DFT results

- α-cristobalite SiO2(101) surface with a single-silanol density of 4.9 nm⁻², reaction O-MoOCl3* + H2O → O-MoCl3(OH)2* (addition across a double bond; following O-H* + MoOCl4 → O-MoOCl3* + HCl; the grafted Mo is bonded to one O of the surface), in-plane supercell area 1.63 nm²: transition-state theory on rev-vdW-DF2//r²SCAN+rVV10 (remark: not checked against measurements; a higher saddle may lie on the way) log10 of the surface reaction rate constant in s⁻¹, starting from the adsorbed state, at 300 °C 0.2, log10 of the surface reaction rate constant in s⁻¹, starting from the adsorbed state, at 400 °C 2.0